Simulation summary

Within HSE06, a neutral S vacancy (site 1 of 3) in a sheet of V2Sn2S3Se5 (36-atom cell) is found to have a net spin magnetic moment per cell of 8 μB and a highest spin magnetic moment among all atomic sites of 1.698 μB. Within GW (G0W0 from PBEsol), the SrLaAsS(11-20) surface (#160) (6.5 Å film) is found to have a computed energy band gap of 1.42 eV. YFeIn5 (P4/mmm) was studied in r²SCAN, where its lattice parameter along the a axis equals 4.605 Å and its unit-cell edge length c equals 7.542 Å. Within HLE16, the indium aluminum gallium selenide In2AlGaSe4 (#1) is found to have a harmonic mean of the directional hole effective masses of 0.436 m_e. Within MACE-MPA-0 (machine-learned potential), intermetallic TiMoAl4 (#74) is found to have a B0 of 138 GPa. the intermetallic Y3CuAl5(10-10) surface (#189) (12.0 Å film) was studied in vdW-DF3-opt1, where its work function equals 3.51 eV. A neutral As monovacancy (next to 3 Ga and 1 In) in InGa3N2As2 (#156) (32-atom cell, from the pure elements) was studied in PET-OMat-S (machine-learned potential), where its E_f equals -0.46 eV. the titanium niobium molybdenum carbide Ti4NbMo3C4 (#160) was studied in r²SCAN+D3(BJ)-ATM, where its mean density of states in a window of roughly ±0.4 eV centred on EF equals 0.750 states/eV per atom. Sr incorporated on the Mo sublattice in intermetallic MoAl5 (#15) (1 in 6) was studied in r²SCAN-L, where its mean density of states in a window of roughly ±0.4 eV centred on EF equals 0.312 states/eV per atom. Within PBEsol+DMFT, the (110) facet of barium copper manganese selenide BaCuMnSe3 (#63) (3.8 Å film) is found to have a largest paramagnetic-state d-shell local moment at long times of 4.076 μB and a maximum instantaneous local moment of a d shell of 4.161 μB. The (101) surface of Ti5InBi2 (I4/mcm) (12.0 Å film) was studied in GGA-PBEsol, where its mean density of states in a window of roughly ±0.2 eV centred on EF equals 1.237 states/eV per atom. Within rev-vdW-DF2, a neutral Rh vacancy in LaRhPdSbAs (P4/nmm) (30-atom cell) is found to have a mean density of states in a window of roughly ±0.4 eV centred on EF of 0.434 states/eV per atom. Within GGA-PBEsol, the (100) facet of AcOBr (actinium oxybromide) (#129) (6.4 Å film) is found to have a specific surface energy of 0.75 J/m². Within HSE06, Pt incorporated on the Pd sublattice (4-fold site) in lanthanum palladium silver phosphide La2Pd3AgP4 (#21) (1 in 9) is found to have a mean density of states in a window of roughly ±0.4 eV centred on EF of 0.261 states/eV per atom. Within GGA-PBEsol, Li substituting for Mg in Ca2MgPt4Al3 (P-4m2) (1 in 4) is found to have a mean density of states in a window of roughly ±0.4 eV centred on EF of 0.400 states/eV per atom. Within GGA-PBEsol, the Rh2Zn4GeSi(11-20) surface (#187) (4.1 Å film) is found to have a mean density of states in a window of roughly ±0.2 eV centred on EF of 0.645 states/eV per atom. Y incorporated on the Ca sublattice in intermetallic CaSc2Pt3 (#123) (1 in 4) was studied in GGA-PBEsol, where its substitution energy equals -0.50 eV. Within GGA-PBEsol, the (001) facet of potassium gallium selenide KGaSe2 (#15) (21.4 Å film) is found to have an ionization energy of 5.33 eV. Within LDA, intermetallic MgHfZrAg (#99) is found to have a mean density of states in a window of roughly ±0.2 eV centred on EF of 0.519 states/eV per atom and a Fermi velocity averaged over the Fermi surface of 4.223 10⁵ m/s. Within PET-OMat-S (machine-learned potential), the intermetallic Mn3Fe5(11-20) surface (#166) (3.6 Å film) (remark: not the ground state) is found to have a specific surface energy of 2.66 J/m². Within MS0, Cs6Li9SBr14 (#8) is found to have a highest spin magnetic moment among all atomic sites of 0.471 μB. Re incorporated on the Mn sublattice in intermetallic ZrMnIr (#12) (1 in 12) was studied in GGA-PBEsol, where its lattice parameter along the a axis equals 8.679 Å, its cell length b equals 5.305 Å, its unit-cell edge length c equals 4.880 Å, its doped-site bond distance d_avg, averaged over the 6 nearest neighbours equals 2.559 Å and its change in cell volume per atom equals 0.738 %. Within r²SCAN, Sn incorporated on the Mn sublattice in calcium manganese fluoride CaMnF5 (#15) (1 in 4) (remark: not the ground state) is found to have a lattice parameter along the a axis of 9.085 Å, a cell length b of 6.574 Å, a unit-cell edge length c of 7.848 Å, a doped-site bond distance d_avg, averaged over the 6 nearest neighbours of 1.971 Å and a change in cell volume per atom of 4.166 %. Within SG4, the (100) surface of CoPdAs6 (C2/m) (8.4 Å film) (remark: doubtful: it includes the strain energy of another functional's geometry) is found to have a specific surface energy of 0.91 J/m². AlGa4N3As2 (#1) was studied in PBE0 (remark: doubtful: it includes the strain energy of another functional's geometry), where its ΔH_mix relative to Ga5N3As2 (C2) and Al5N3As2 (C2) equals 9.129 meV/atom. the intermetallic Ir3Zn(100) surface (#44) (5.4 Å film) was studied in MGGAC, where its mean density of states in a window of roughly ±0.2 eV centred on EF equals 0.987 states/eV per atom. Within GGA-PBEsol, a neutral As vacancy in UAsS (I4/mmm) (30-atom cell) is found to have a mean density of states in a window of roughly ±0.4 eV centred on EF of 1.697 states/eV per atom, a near-EF spin polarization of 65.97 % and a highest spin magnetic moment among all atomic sites of 1.777 μB. the In2NAs(110) surface (#26) (16.9 Å film) was studied in r²SCAN, where its average nearest-neighbor distance ⟨dNN⟩ equals 2.263 Å, its distance between the top and bottom atomic planes of the slab equals 15.72 Å and its shortest interatomic contact equals 2.035 Å. The (100) facet of strontium nickel hydride Sr2NiH5 (#107) (5.2 Å film) was studied in SOGGA, where its mean density of states in a window of roughly ±0.2 eV centred on EF equals 0.328 states/eV per atom. the M-gadolinium orthoniobate(110) surface (14.4 Å film) was studied in HSE06, where its ionization energy equals 6.16 eV. Within GGA-PBEsol, Zn incorporated on the Co sublattice (site 1 of 6) in intermetallic CoPd (#156) (5.56% Zn) is found to have a mean density of states in a window of roughly ±0.4 eV centred on EF of 1.065 states/eV per atom, a near-EF spin polarization of -49.85 %, a net spin magnetic moment per cell of 35.19 μB and a highest spin magnetic moment among all atomic sites of 1.887 μB. Within r²SCAN+rVV10, a neutral Mn vacancy in Rb2NaMnH6 (P-3m1) (60-atom cell) is found to have a net spin magnetic moment per cell of 13 μB.